Calculated properties

At the r2SCAN+rVV10 level, a self-trapped hole in Sr3SiO (Pnma) (remark: no self-trapped carrier was found) shows a trapping energy of 0.00 eV.
According to r2SCAN+rVV10 with HSE06 band edges, S_P in SrPTe₃ (P2₁/c, no. 14) has an emission width at 300 K (electron capture at charge 0) of 0.37 eV.
According to r2SCAN+rVV10, a random alloy of Sn0.121Zr0.879Se2 (P-3m1) has an energy of formation of -1.41 eV per atom.
At the r2SCAN with HSE06 band edges level, Yb_Sm in lithium samarium antimonide Li₃SmSb₂ (P3̄m1, no. 164) (at the chemical potential limit most favorable to the defect) (remark: further charges may be stable; Its formation energy is below zero at every Fermi level, so either the crystal takes up this defect in bulk, or a competing phase that would limit it isn't listed) shows a formation energy with Fermi level in mid gap of -0.19 eV.